Simulation summary

formula & symmetry & system & method & remark & result \\
\hline
polar orthorhombic hafnium dioxide & Pca2₁, orthorhombic & C–Si complex (C_O–Si_Hf), charge +1, spin 1/2, on the O site with 4 Hf at a mean 2.18 Å, about C1 symmetry, nucleus: Hf with 7 O at 2.01 to 2.36 Å, 3.23 Å from the atom with the most spin & PBEsol on HSE06 geometries & the electron may be partly the host's own; the isotropic part lacks core polarization & ¹⁷⁷Hf isotropic hyperfine parameter a_iso 15.4 MHz; axial part (A∥ − A_iso)/2 of the ¹⁷⁷Hf hyperfine tensor 2.10 MHz \\
α-cristobalite SiO₂(101) surface with 4.9 single silanol groups/nm² & - & reaction O-H* + Si2Cl6 + NH3 → O-Si(SiCl3)Cl2* + NH3·HCl (first ligand exchange; SiCl3 = trichlorosilyl), 1.63 nm² cell & rev-vdW-DF2//r²SCAN+rVV10 & not checked against measurements & binding energy of both co-adsorbed molecules before reaction, negative if bound -1.33 eV \\